Simulation summary

near-interface H interstitial at Al2O3 on Al0.25Ga0.75N(0001), 4.6 Å into the amorphous Al2O3 from interface 2, the N face, (000-1), of Al0.25Ga0.75N against Al2O3, bonded to 1 O at charge +1, bonded to 2 Al at charge -1 by HSE06 hybrid DFT (remark: one site in one model; a metastable level; this method missed its lab check; includes rebonding) => vertical transition level relative to the valence band maximum of Al0.25Ga0.75N, q = 0 → -1 3.59 eV, structural relaxation energy after vertical charging, q = 0 to q = -1 2.15 eV, configuration coordinate displacement ΔQ for the 0/-1 transition 3.1 amu^½ Å
a Ga vacancy near the interface of Si3N4 on the polar faces of Al0.25Ga0.75N, 3.2 Å into the Al0.25Ga0.75N from interface 1, the metal face, (0001), of Al0.25Ga0.75N against Si3N4, at a site bonded to 4 N by HSE06 hybrid DFT (remark: one site in one model; a metastable level; the defect moves or rebonds away from this site; includes a wider rearrangement of the stack; a broken-symmetry spin state; this method missed its lab check; includes rebonding) => vertical transition level relative to the valence band maximum of Al0.25Ga0.75N, q = +2 → +1 1.96 eV, structural relaxation energy after vertical charging, q = +2 to q = +1 1.07 eV, configuration coordinate displacement ΔQ for the +2/+1 transition 11.7 amu^½ Å